Compound  System  Method  Remark  ¹⁷O NMR quadrupolar coupling parameter C_Q [MHz]
amorphous InGaZnO4 of low density (4.75 g/cm³)  O atom (bonded to 2 In and 1 Zn; 2.41 Å from the defect) at an O vacancy holding one H (charge -1; as H on metal; the missing O was bonded to 3 In; nearest metals In at 2.0 Å, In at 2.6 Å, In at 2.9 Å, Zn at 3.1 Å and In at 3.6 Å)  HSE06 on r2SCAN geometries  such values missed their lab check; a learned potential made the glass; metals trap two of the electrons, and in HSE06 such forms are almost never as stable as charge +1  6.16